DFT results

Calculations on a surface In atom (bonded to 5 O, and to Cl of the adsorbate; 1.3 Å below the adsorbate-free surface's top heavy atom) beside reacted HfCl4 (split into Cl3Hf (on In and O) and Cl (on In)) on OH-terminated bixbyite In$_2$O$_3$(111) with a bridging OH density of 3.4 nm⁻² (adsorbed at a surface density of 0.56 × 10¹⁴ per cm²) with r2SCAN ΔSCF on r2SCAN+rVV10 geometries (remark: its lab check passed, but had no case like this; other products may be lower) yield an indium 3d5/2 core-electron binding energy shift (ΔCEBE) from the same level in the substrate of 0.48 eV, a ΔBE_initial(In 3d5/2) vs. substrate peak of 0.48 eV and a final-state component of the In 3d5/2 CLS (referenced to the substrate line) of 0.00 eV.